AlCu$_{2}$Nd in P6$_{3}$/mmc, no. 194 by the filling of voids (a learned potential's choice of filling) => inserted Li per f.u. 1
pyrochlore V$_{2}$Lu$_{2}$O$_{7}$ by the filling of voids (a learned potential's choice of filling) => inserted Li per f.u. 1
calcite-type FeBO$_{3}$ in R$\bar{3}$c, no. 167, element: Li by the filling of voids (a learned potential's choice of filling) => inserted Li per f.u. 1